Computed values

crystal; symmetry; theory; result
tetragonal La2PtCu3Sn4; P-4m2; r2SCAN; states at the Fermi level 0.41 per eV per atom
monoclinic Sr2NpTiO6; C2/m; r2SCAN+U; "nearest neighbours (Ti–O) 1.98 Å; nearest neighbours (Np–O) 2.22 Å; nearest neighbours (Sr–O) 2.51 Å"
monoclinic CaRh2Bi2; P21/m; r2SCAN; volume 23.5 Å³ per atom
cubic Au7Al; Fm-3m; r2SCAN; "reflectance (450 nm) 51 %; reflectance (550 nm) 57 %; reflectance (633 nm) 74 %; reflectance (650 nm) 76 %"